Calculated properties

r²SCAN gives rhombohedral Sc4RhPd2Zn [#166] an imaginary part of the interband dielectric function at 3 eV of 6.9 and an imaginary part of the interband dielectric function at 5 eV of 11.
r2SCAN+rVV10 predicts that monoclinic C10H10N8O6S [#15] has a CBM effective mass of 3.50 mₑ.
r²SCAN gives tetragonal CaCo2Ga2B [#123] a real part ε_1 of the complex permittivity for 633 nm light of 1.5 and an absorptive part ε_2 of the complex permittivity for 633 nm light of 11.
HSE predicts that cubic YCu3Co4O12 [#204] has a calculated minimum vertical gap between the valence and conduction bands of 2.19 eV and a calculated band gap including spin-orbit coupling of 2.16 eV.
r²SCAN gives orthorhombic EuZnSn [#62] a plasma energy of 2.06 eV, a √⟨v_F²⟩ of 3.72 ×10⁵ m/s, a ρ_0 × λ of 46.7 ×10⁻¹⁶ Ω m², a minimum plasma frequency of 1.62 eV, a highest plasma frequency ω_p in any direction of 2.25 eV and a resistivity–mean free path product along the best axis of 40.5 ×10⁻¹⁶ Ω m².
r²SCAN predicts that orthorhombic Ag2Au3Sb [#65] has a single-crystal elastic constant C11 of 135 GPa, a single-crystal elastic constant C12 of 94.6 GPa, a single-crystal elastic constant C13 of 108 GPa, a single-crystal elastic constant C22 of 123 GPa, a single-crystal elastic constant C23 of 100 GPa and a single-crystal elastic constant C33 of 134 GPa.
r²SCAN predicts that tetragonal BeAl2S4 [#121] has an electron DOS effective mass of 0.42 mₑ, a N_C (300 K) of 6.9e+18 per cm³, an energy of the next conduction band above the lowest one of 0.68 eV, an effective mass of holes of 2.3 mₑ, a hole DOS mass m_dh of 9.3 mₑ and a valence-band effective DOS at room temperature of 7.1e+20 per cm³.
r2SCAN+rVV10 gives Fr4HfSe4 [I-42m] a Hf 5d orbital occupancy per atom of 2.8, a Se 4p orbital occupancy per atom of 5.0 and a band center ε_4p − E_VBM of occupied Se states of -0.96 eV.
r²SCAN gives monoclinic Mg2Pd3As2 [#12] an interband ε_2 averaged over 800–2500 nm of 30.
r²SCAN gives ScHfCoRu [P4mm] a Co spin moment magnitude (with SOC) of 1.21 Bohr magnetons.
r²SCAN gives hexagonal ZrRh6Si4 [#187] a bulk elastic modulus of 236 GPa.
r²SCAN gives monoclinic Rb2Ti2O5 [#12] an energy above the hull (EAH) of 0.0 meV per atom, a cohesion energy of 5.69 eV per atom and a mass per unit volume of 3.85 g/cc.
r²SCAN gives cubic YMgAu2 [#225] a bulk elastic modulus of 92 GPa.
r2SCAN+rVV10 predicts that orthorhombic C12H12ErNaO12 [#20] has a minimum H–O interatomic distance of 0.97 angstrom, a minimum H–C interatomic distance of 1.08 angstrom, a minimum C–O interatomic distance of 1.25 angstrom, a C–C nearest-neighbor distance of 1.38 angstrom, a minimum Er–O interatomic distance of 2.25 angstrom and a minimum Na–O interatomic distance of 2.31 angstrom.
r²SCAN predicts that Au2O2(SO4) [Pc] has an average volume of gold atoms by Bader partitioning of 18.9 Å^3, an average volume of sulfur atoms by Bader partitioning of 3.5 Å^3 and an average volume of oxygen atoms by Bader partitioning of 13.3 Å^3.
r²SCAN gives orthorhombic LaNi5In7 [#44] a spectral reflectance R(λ) at 450 nm of 51 %, a spectral reflectance R(λ) at 550 nm of 50 %, a spectral reflectance R(λ) at 633 nm of 51 % and a spectral reflectance R(λ) at 650 nm of 52 %.
r²SCAN predicts that trigonal LaScPd2Sn2 [#164] has an imaginary part of the interband dielectric function at 3 eV of 9.4 and an imaginary part of the interband dielectric function at 5 eV of 9.9.
r2SCAN+U predicts that monoclinic Y2MgVO6 [#12] has an Y 4d orbital occupancy per atom of 1.2, a band center ε_4d − E_VBM of occupied Y states of -4.07 eV, a V 3d orbital occupancy per atom of 2.9, a band center ε_3d − E_VBM of occupied V states of -3.67 eV, an O 2p orbital occupancy per atom of 5.0 and a band center ε_2p − E_VBM of occupied O states of -3.50 eV.
r²SCAN predicts that Y3TaB7 [Cmcm] has a volume-normalised absorption cross-section of a small spherical particle in water over 400–700 nm of 15 μm²/μm³ and a volume-normalised absorption cross-section of a small spherical particle in water over 700–1350 nm of 7.6 μm²/μm³.
r2SCAN+rVV10 predicts that monoclinic Y6IrTe5 [#12] has a DOS at the Fermi level of 0.45 per eV per atom.
r²SCAN gives orthorhombic Ca3Pd4Sb4 [#71] a real part ε_1 of the complex permittivity for 633 nm light of 4.3 and an absorptive part ε_2 of the complex permittivity for 633 nm light of 12.
r²SCAN predicts that orthorhombic SrPdSn [#62] has a free-carrier plasma energy without interband screening of 3.37 eV, a minimum Drude plasma frequency over polarization directions of 2.90 eV, an energy of the lowest-lying plasmon of 11.74 eV, a negative of the ratio of the real to the imaginary part of the permittivity at 633 nm of 0.13, a solar-weighted absorptance of an optically thick sample of 44 % and a visible transmittance T_vis at a film thickness of 10 nm of 38 %.
HSE predicts that rhombohedral Ba2EuWO6 [#148] has a calculated minimum vertical gap between the valence and conduction bands of 0.62 eV.
r²SCAN predicts that orthorhombic In2Ga4Al [#65] has an indium 5s density of states at the Fermi energy per eV per indium atom of 0.11, an indium 5p density of states at the Fermi energy per eV per indium atom of 0.31, a gallium 4s density of states at the Fermi energy per eV per gallium atom of 0.12, a gallium 4p density of states at the Fermi energy per eV per gallium atom of 0.26 and an aluminum 3p density of states at the Fermi energy per eV per aluminum atom of 0.23.
r2SCAN+rVV10 shifted to the HSE06 gap gives monoclinic Rb2NaUS4 [#10] a static refractive index n(0) of 2.13, a high-frequency dielectric constant of 4.55, a refractive index at 589 nm of 2.26, a long-wavelength birefringence of 0.235, a refractive-index anisotropy at 589 nm of 0.304 and an optical absorption edge at 1 μm⁻¹ (direct transitions only) of 2.71 eV.
r2SCAN+rVV10 shifted to the HSE06 gap gives monoclinic CdInF3 [#12] a calculated absorption onset energy minus bandgap of 0.78 eV, an optical absorption edge at 10 μm⁻¹ (direct transitions only) of 2.86 eV, an α at 589 nm (direct transitions only) of 0.00 per μm and an ideal PCE at 0.5 μm absorber thickness (direct transitions only) of 9.8 %.
r²SCAN gives tetragonal Ti4Pd4Au [#139] a plasma energy of 2.76 eV, a √⟨v_F²⟩ of 2.23 ×10⁵ m/s, a ρ_0 × λ of 16.4 ×10⁻¹⁶ Ω m², a minimum plasma frequency of 2.70 eV, a highest plasma frequency ω_p in any direction of 2.78 eV and a resistivity–mean free path product along the best axis of 15.9 ×10⁻¹⁶ Ω m².
r²SCAN gives BaSrAl4O8 [P-31m] a Pugh's ductility index (B/G) of 1.97, a P-wave velocity V_P of 6.60 km/s, a transverse speed of sound of 3.63 km/s, a mean sound velocity v_m of 4.05 km/s, a Debye characteristic temperature of 505 K and a theoretical minimum κ_L of 1.4 W/m·K.
r2SCAN+rVV10 predicts that monoclinic Na2Cd2Se2S [#12] has a formation energy from the elements of -0.95 eV per atom.
r²SCAN gives monoclinic Sc2Ru3Ga2 [#12] a free-carrier plasma energy without interband screening of 2.43 eV, a minimum Drude plasma frequency over polarization directions of 2.23 eV, an energy of the lowest-lying plasmon of 15.20 eV, a solar-weighted absorptance of an optically thick sample of 44 %, a visible transmittance T_vis at a film thickness of 10 nm of 21 % and a width of the hyperbolic frequency range of 0.00 eV.
r²SCAN gives cubic LaYAl2 [#225] (remark: metallic, and in good metals electrons carry most of the heat) a Pugh's ductility index (B/G) of 1.59, a P-wave velocity V_P of 4.80 km/s, a transverse speed of sound of 2.81 km/s, a mean sound velocity v_m of 3.11 km/s, a Debye characteristic temperature of 315 K and a theoretical minimum κ_L of 0.67 W/m·K.
r²SCAN predicts that CaRh6SiAs3 [P-6m2] has a single-crystal elastic constant C11 of 311 GPa, a single-crystal elastic constant C12 of 125 GPa, a single-crystal elastic constant C13 of 149 GPa, a single-crystal elastic constant C33 of 267 GPa and a single-crystal elastic constant C44 of 73.2 GPa.